First-principles data

Formula, Space group, Case, Method, Remark, Result
cubic NiAgAs (nickel silver arsenide), "F-43m, No. 216", -, r2SCAN, without LO-TO splitting, ω_max(Γ) 224 cm-1
monoclinic La4NiPt3Sn2 intermetallic, "Cm, No. 8", +2% (010) biaxial strain, v2-sregTM, -, average DOS within approximately ±0.2 eV of the Fermi level 0.649 states/eV per atom
orthorhombic Cu2AlBSe4, "Ama2, No. 40", -, TASK, -, me* 0.42 m0
orthorhombic Hg8SeTe7, "Pmm2, No. 25", -, HSE06, -, atomic volume 34.6 Å3/atom